Computed values

Formula  System  Method  Remark  Result
monoclinic ZrO2  magnesium–silicon complex (MgZr–SiZr), charge -1, spin 1/2, about C1 symmetry, nucleus: O with 2 Zr at 2.09 to 2.15 Å, with the most spin  r2SCAN on HSE06 geometries  this charge is never the stable one  quadrupole coupling eQVzz/h of ¹⁷O -13.3 MHz; net spin on the atom (in its Voronoi cell) 0.799 electrons
Ru(0001), with a quarter layer of O in hcp hollows (2×2)  C atom (bonded to H and 2 C; one of 5 alike) of intact adsorbed (benzene)(1,3-cyclohexadiene)ruthenium, coverage 0.99 per nm²  r2SCAN on r2SCAN+rVV10 geometries  partly dissociated, with a bond stretched by over 18%; at best metastable, as a reacted form is lower  Bader charge of C (ground state) -0.01 e; Bader charge of C (with the core hole, counting its charge) -1.25 e; adsorbate's gain of Bader electrons with the core hole (which overstates the charge transfer) 0.70; range of the initial-state C 1s shifts over the like atoms (highest less lowest) 0.07 eV
gaseous PH2(NEt2)  name: (diethylamino)phosphine  G0W0@ωB97X-D3(BJ)//ωB97X-D3(BJ)  -  binding energy of occupied level 1 (counted from the highest, with levels of like energy grouped) 8.8 eV; binding energy of occupied level 2 (counted from the highest, with levels of like energy grouped) 9.6 eV; binding energy of occupied level 3 (counted from the highest, with levels of like energy grouped) 12.3 eV; binding energy of occupied level 4 (counted from the highest, with levels of like energy grouped) 12.3 eV; binding energy of occupied level 5 (counted from the highest, with levels of like energy grouped) 12.8 eV; binding energy of occupied level 6 (counted from the highest, with levels of like energy grouped) 13.2 eV
Ti monomer on Ir(110)  -  PBEsol  -  energy change on exchange with a surface atom -0.045 eV
In-Ga-O in the amorphous phase (In:Ga at. ratio 2:1)  O atom (of a hydroxyl; neighbours In at 2.09 Å (which has 5 O), In at 2.14 Å (6 O), In at 2.55 Å (6 O); H at 0.992 Å; 0.99 Å from the defect) at interstitial H (charge +1; as a hydroxyl; nearest metals In at 2.5 Å, In at 2.5 Å, In at 2.8 Å, In at 3.0 Å and In at 3.1 Å)  LAK on r2SCAN geometries  such values missed their lab check; a learned potential made the glass; the sign means little, as η is near 1  quadrupole coupling C_Q of ¹⁷O -4.99 MHz; field-gradient asymmetry η 0.87
non-crystalline In–Ga–Zn oxide with [In]:[Ga]:[Zn] = 2:1:3  Zn atom (bonded to 4 O; 2.70 Å from the defect) at an O vacancy holding two H (charge 0; as two H on metals; the missing O was bonded to 2 In and 2 Zn; nearest metals In at 2.2 Å, In at 2.2 Å, Zn at 2.4 Å, Zn at 3.1 Å and Zn at 3.1 Å)  HSE06 on r2SCAN geometries  such values missed their lab check; a learned potential made the glass  quadrupole coupling C_Q of ⁶⁷Zn 15.6 MHz
α-cristobalite SiO2(101) with 4.9 single silanols per nm²  gain peak (mostly the O-H stretch of OH bonded to Hf; the higher in wavenumber of 2 such) in the infrared difference spectrum (after less before, reacting groups only, field normal to the surface, 20 cm-1 line width) of the step O-HfCl(OH)2* + H2O → O-Hf(OH)3* + HCl (earlier: HfCl4 binds at O-H and loses Cl as HCl, then H2O replaces the grafted group's Cl with OH, releasing HCl (twice)), 1.6 nm² cell  r2SCAN+rVV10  such values missed their lab check in r2SCAN+rVV10; the product may have lower forms  harmonic wavenumber 3928 cm-1
non-crystalline In–Ga–Zn oxide with [In]:[Ga]:[Zn] = 1:4:1  O atom (neighbours Ga at 1.84 Å (which has 4 O), Ga at 1.95 Å (5 O), Ga at 2.06 Å (5 O); 3.13 Å from the defect) at an O vacancy (charge 0; the missing O was bonded to 1 In, 1 Ga and 1 Zn; nearest metals Ga at 1.5 Å, In at 1.6 Å, Zn at 2.2 Å, Ga at 3.3 Å and Ga at 3.6 Å)  r²SCAN  not checked against measurements; a learned potential made the glass; with the core hole its sign may differ  initial-state O 1s binding-energy shift (relative to its element's mean in the defect-free film) 0.32 eV; initial-state O 1s binding-energy shift (relative to the same atom without the defect) 0.47 eV